Calculated properties

MgZn2BeTe4 (I-4) (light: 450, lifetime: 1, gap: HSE06, bands: semilocal) was studied in a photovoltaic cell's simulation (drift-diffusion, with HSE06's gap and AMSET on r2SCAN's bands), where its cell efficiency under the laser at 450 nm equals 62.8 %, its open-circuit voltage under the laser at 450 nm equals 2.05 V, its short-circuit current per watt under the laser at 450 nm equals 354 mA/W and its fill factor under the laser at 450 nm equals 87 %. LiAgAl₂Te₄ (I4̄, no. 82) (light: 450, lifetime: 1, gap: HSE06, bands: semilocal) was studied in a photovoltaic cell's simulation (drift-diffusion, with HSE06's gap and AMSET on r2SCAN's bands), where its cell efficiency under the laser at 450 nm equals 62.2 %, its open-circuit voltage under the laser at 450 nm equals 2.11 V, its short-circuit current per watt under the laser at 450 nm equals 340 mA/W and its fill factor under the laser at 450 nm equals 87 %. K₂Pb₂O₃ (I2₁3, no. 199) (light: 450, lifetime: 1, gap: HSE06, bands: semilocal) was studied in a photovoltaic cell's simulation (drift-diffusion, with HSE06's gap and AMSET on r2SCAN's bands), where its cell efficiency under the laser at 450 nm equals 39.6 %, its open-circuit voltage under the laser at 450 nm equals 1.30 V, its short-circuit current per watt under the laser at 450 nm equals 353 mA/W and its fill factor under the laser at 450 nm equals 86 %. TeS₇ (P2₁/c, no. 14) (light: 450, lifetime: 1, gap: HSE06, bands: semilocal, shift: -0.08) was studied in a photovoltaic cell's simulation (drift-diffusion from r2SCAN+rVV10 and HSE06, with an input set by hand) (remark: with an input set by hand), where its cell efficiency under the laser at 450 nm equals 49.7 %, its open-circuit voltage under the laser at 450 nm equals 1.85 V, its short-circuit current per watt under the laser at 450 nm equals 318 mA/W and its fill factor under the laser at 450 nm equals 84 %. KCuS (P63/mmc) was studied in a photovoltaic cell's simulation (drift-diffusion, with HSE06's gap and AMSET on r2SCAN's bands), where its cell efficiency under the laser at 450 nm equals 38.4 %, its fill factor under the laser at 450 nm equals 84 %, its short-circuit current per watt under the laser at 450 nm equals 359 mA/W and its open-circuit voltage under the laser at 450 nm equals 1.27 V. Ca₂AsI (R3̄m, no. 166) (light: 450, lifetime: 1, gap: G0W0, bands: semilocal) was studied in a photovoltaic cell's simulation (drift-diffusion, with G0W0's gap and AMSET on r2SCAN's bands), where its cell efficiency under the laser at 450 nm equals 0.00 %.